Computed values

With r2SCAN+rVV10, we obtain for NaNpH2Cl8 [P-1] a stiffness coefficient c45 of 0.3 GPa, a stiffness coefficient c46 of 0.8 GPa and a stiffness coefficient c56 of 0.0 GPa.
Calculations on Ba6Rh2AsI3 [C2/m] with r2SCAN+rVV10 yield an As 4p electron count per atom (filled states) of 4.9, a centre of gravity of the occupied As 4p states with respect to the top of the valence band of -0.71 eV, an I 5p electron count per atom (filled states) of 5.7 and a centre of gravity of the occupied I 5p states with respect to the top of the valence band of -3.62 eV.
With r2SCAN+rVV10, we obtain for InSn3Cl7 [C2/m] an electron effective mass of 0.96 m_e.
With r2SCAN, we obtain for Pd4Sn3Ge [Pm] a (ρλ)_max (worst transport axis) of 21.3 ×10⁻¹⁶ Ω m².